Simulation summary

According to HSE06 (partly with r2SCAN force constants) + T-matrix and Boltzmann transport, Mo on the Al site in wurtzite AlN (1 × 10^20 defects per cm^3, each with charge +1 and 2 unpaired electrons, no scattering by free carriers, mean over crystal directions) (remark: the same calculation in r2SCAN missed its lab check on dopants that give free carriers; the defect's scattering is probably a little low; leaves out scattering by the defect's spin or reorientation) has a lattice thermal conductivity at 300 K with defect scattering from force-constant changes only of 209 W/m-K.
At the PBEsol + non-self-consistent spin-orbit coupling on rescaled r2SCAN geometries level, a free-standing [100] NW (diameter 0.46 nm) of Mo2N in I41/amd (6 atoms/cell, cell formula Mo4N2, 300 K, I ∥ wire axis) (remark: not checked against measurements; run without spin, though it may be magnetic) shows a ballistic conductance of 2.34 G₀, a Sharvin conductance per unit area of 1.09 ×10¹⁵ S/m², a (G_bal/A)/(G_bal/A)_bulk of 1.16 and an electrical conductivity normalized to the bulk value for the same constant relaxation time of 1.21.
At the ωB97M-V//r2SCAN+rVV10 level, the reaction H* + H* → H2(g) (recombinative desorption; both atoms leave one Si atom) with both atoms from the first of two neighbouring top atoms that aren't dimerised (SiH-H and SiH-H) on H-covered Si(001)-2×1, strained by +1.5% in its plane (2.44 nm² cell) (remark: not checked against measurements) shows a reaction energy with products at infinite separation of 1.94 eV and a ΔE(ads. products), pre-desorption reaction energy of 2.04 eV.
According to r2SCAN+rVV10, a 2 QL α-In2Se3 film (octahedral sides out, tetrahedral sides in) sheared from AcBbA BcCaB to AcBbA CaAbC stacking order (ε_biaxial = +2%, registry given bottom first, anions in caps) (remark: not checked against measurements; a layer's own planes slip at some shifts, so it may keep its form only by symmetry; a change to the β form may be easier than sliding) has an interlayer slip barrier of 23.16 meV per unit cell and a sliding energy barrier per unit area of 1.585 meV/Å^2.
At the r2SCAN on r2SCAN+rVV10 geometries level, a surface Ti atom (bonded to 2 H and 8 Si, and to Si of the adsorbate; 0.1 Å above the adsorbate-free surface's top heavy atom) beside reacted trisilylamine (split into H8NSi3 (on Si and Ti) and H (on Si and Ti)) on bare C54-TiSi2(001) (coverage 0.64 per nm²) (remark: the thin slab distorts; the surface is metastable, as it has a lower form; other products may be lower) shows a ground-state q_Bader(Ti) of 1.30 e and a final-state partial charge on Ti from Bader analysis, including the charge of the core hole of 0.90 e.
At the DFT (r2SCAN) level, amorphous InGaZnO4 of low density (5.53 g/cm³) (remark: a learned potential made the glass; this method's gaps are too narrow, to judge by measurements; larger cells give narrower gaps) shows a theoretical energy gap including band-tail states of 1.37 eV.
According to DFT (PBEsol), adsorbed atomic H on the (111) surface of Pt in Fm-3m (unreconstructed, with the B step (close-packed, with a triangular microfacet), on the vicinal (332) surface with terraces 12.8 Å wide, one H per 8.3 Å of step, with H at the step, in an hcp hollow, bonded to 1 Pt of the terrace and 2 Pt of the step's foot) (remark: not checked against measurements; on a coarse k-mesh; may be a saddle) has a relative energy (lowest-energy step site set to zero) of 0.28 eV.
According to HSE06 ΔSCF on r2SCAN+rVV10 geometries, a C atom (bonded to 3 H and Si; one of 3 alike) of intact adsorbed SiMe3(OH) on amorphous Al2O3 with 7.2 OH per nm² (coverage 0.90 per nm²) (remark: its lab check passed, but had no case like this; one small patch, and a learned potential made the glass; the surface is metastable, as it has a lower form) has a binding energy Eb of the carbon 1s level with respect to the vacuum level of the surface without adsorbates (calibrated to one measured line) of 290.17 eV.